Q: What does HSE06 give for ScVCo₂Sb₂ in Pmn2₁?
A: The computed min. direct gap is 1.24 eV, the computed electronic band gap E_g with SOC included is 1.14 eV and the computed smallest same-k valence-to-conduction gap with SOC is 1.24 eV.

Task: estimate the r2SCAN + SOC result for Cs₂AgAuH₆ in I4/mmm.
Answer: VB spin splitting 0.00 meV, spin-splitting coefficient α_VB 0.00 eV Å, spin-orbit-induced spin splitting in the conduction band 0.00 meV and coefficient α of the linear-in-k spin splitting in the conduction band 0.00 eV Å

Q: What does HSE06 give for TlAlSn₂F₈ in P1̄?
A: The computed E_g is 4.25 eV.

Q: What does r²SCAN give for V₂Mn₃Al in P4/mmm?
A: The shear modulus is 79.0 GPa, the elastic modulus (E) is 181 GPa, the lateral contraction ratio ν is 0.15, the crystallographic density D_x is 5.89 g/cm^3, the incompressibility K is 85.9 GPa and the universal anisotropy index (5G_V/G_R + K_V/K_R − 6) is 0.38.

Q: What does r²SCAN give for NiRh14Ir in Amm2?
A: The mean net atomic charge of Ni from Bader analysis is 0.31 e, the mean net atomic charge of Rh from Bader analysis is -0.01 e and the mean net atomic charge of Ir from Bader analysis is -0.22 e.

Q: What does r²SCAN give for La2Fe2B2C in C2/m?
A: The g(E_F) is 0.52 per eV per atom.

Task: estimate the HSE06 result for C₁₂H₁₀CdN₂O₈ in P2/c.
Answer: computed E_g 3.53 eV

Task: estimate the r²SCAN result for CePt2GaSi in P4/nmm.
Answer: average volume per atom 18.4 Å³ per atom